Computed values

compound  case  theory  remark  Si 2p3/2 core-electron binding energy shift (ΔCEBE) relative to Si bound to 3 Cl and Si in an isolated Si₂Cl₆ molecule [eV]  ΔBE_initial-state(Si 2p3/2) vs. Si bonded to 3 Cl and Si in Si₂Cl₆(g) [eV]  core-hole screening contribution to the Si 2p3/2 binding energy shift with respect to Si bound to 3 Cl and another Si in gaseous Si₂Cl₆ [eV]
β-Si3N4(0001) with 6.0 NH2 and 6.0 NH per nm²  Si atom (in Cl4H3N2Si2; bonded to 3 Cl and Si) of the adsorbed product of the step N-Si(SiCl3)Cl2* + N2H4 → N-Si(SiCl3)Cl(NHNH2)* + HCl (earlier: Si2Cl6 binds at N-H and loses Cl as HCl; SiCl3 = trichlorosilyl), coverage 0.67 per nm²  r²SCAN ΔSCF on r²SCAN+rVV10 geometries  not checked against measurements; the product may have lower forms  -1.93  -1.09  -0.84